{"compound": "Rh3Sr2Sb4 (001)", "space_group": "Fmmm, No. 69", "system": "19.9 Å film", "method": "DFT-PBEsol", "average DOS within approximately ±0.2 eV of the Fermi level [states/eV per atom]": 0.512}
{"compound": "Zr4N5", "space_group": "I4/m", "system": "(100) surface, 7.2 Å film", "method": "DFT-PBEsol", "average DOS within approximately ±0.2 eV of the Fermi level [states/eV per atom]": 0.161}
{"compound": "WSi2C3", "space_group": "Imm2", "system": "(010) surface, 9.6 Å film", "method": "DFT (r2SCAN)", "average DOS within approximately ±0.2 eV of the Fermi level [states/eV per atom]": 0.239}
{"compound": "Rh2Cr (10-10)", "space_group": "P-62m, No. 189", "system": "18.4 Å film", "method": "DFT-PBEsol", "average DOS within approximately ±0.2 eV of the Fermi level [states/eV per atom]": 1.238, "spin polarization near the Fermi level [%]": 6.42, "largest on-site spin moment [μ_B]": 2.272}